transition state of the gas-phase protolysis Ir(acac)(cod) + (CH3)2NNH2 → Ir(CH3N(CH3)NH)(cod) + Hacac, singlet path; Hacac: acetylacetone (enol), acac: acetylacetonate, cod: 1,5-cyclooctadiene by ωB97X-D3(BJ) => breaking Ir–O bond length 2.09 angstrom, breaking-bond Ir-O MBO 0.37, breaking H–N bond length 2.28 angstrom, breaking-bond H-N MBO 0.04, length of the forming Ir–N bond 2.00 angstrom, MBO(Ir···N) for the bond being formed 0.76
product complex of the gas-phase ligand exchange Ir(acac)(cod) + SiH3N(CH3)2 → Ir(N(CH3)2)(cod) + SiH3OC(CH3)(CHC(CH3)(O)), singlet; acac: acetylacetonate, cod: 1,5-cyclooctadiene by ωB97X-D3(BJ) => length of the Ir–O bond that is cleaved in the reaction 3.78 angstrom, Mayer bond index of the Ir-O bond that the reaction cleaves 0.00, length of the Si–N bond that is cleaved in the reaction 1.89 angstrom, Mayer bond index of the Si-N bond that the reaction cleaves 0.76, distance between the Ir and N atoms that become bonded in the reaction 2.14 angstrom, bond order (Mayer) of the Ir–N bond formed on going from reactants to products 0.44
transition state of the gas-phase ligand exchange Ir(acac)(CO)2 + GeH4 → IrH(CO)2 + GeH3OC(CH3)(CHC(CH3)(O)), singlet path; acac: acetylacetonate by ωB97X-D3(BJ) => breaking Ir–O bond length 2.10 angstrom, breaking-bond Ir-O MBO 0.37, breaking Ge–H bond length 1.81 angstrom, breaking-bond Ge-H MBO 0.40, length of the forming Ir–H bond 1.71 angstrom, MBO(Ir···H) for the bond being formed 0.48
transition state of the gas-phase silylation Ir(hfac)(CO)2 + SiH4 → Ir(SiH3)(CO)2 + Hhfac, singlet path, step 1 of 2; Hhfac: hexafluoroacetylacetone (enol), hfac: hexafluoroacetylacetonate by ωB97X-D3(BJ) => length of the Ir–O bond that is cleaved in the reaction 2.07 angstrom, Mayer bond index of the Ir-O bond that the reaction cleaves 0.68, length of the H–Si bond that is cleaved in the reaction 1.58 angstrom, Mayer bond index of the H-Si bond that the reaction cleaves 0.72, distance between the Ir and Si atoms that become bonded in the reaction 2.64 angstrom, bond order (Mayer) of the Ir–Si bond formed on going from reactants to products 0.40